DFT results

Task: estimate the LDA result for SrAg2Se2 in #139 (remark: doubtful: it includes the strain energy of another functional's geometry).
Answer: energy relative to the P-3m1 phase 44.65 meV/atom

Q: What does RPA@r2SCAN give for TiW2 in #227?
A: The energy relative to the P-3m1 phase is 121.9 meV/atom.

Q: What does LDA give for MgZn2O3 in Imm2 (remark: doubtful: it includes the strain energy of another functional's geometry)?
A: The energy relative to the P-3m1 phase is -16.54 meV/atom.

Q: What does HSE06 give for Nb2C in #58 (remark: doubtful: it includes the strain energy of another functional's geometry)?
A: The energy relative to the P-3m1 phase is 3.71 meV/atom.

Q: What does WC give for Hf2N in #166 (remark: doubtful: it includes the strain energy of another functional's geometry)?
A: The energy relative to the P-3m1 phase is 65.55 meV/atom.

Q: What does r2SCAN give for La2O3 in R-3?
A: The energy relative to the P-3m1 phase is 101.6 meV/atom.

Task: estimate the HISS result for Sc3C2 in #166 (remark: doubtful: it includes the strain energy of another functional's geometry).
Answer: energy relative to the P-3m1 phase 7.19 meV/atom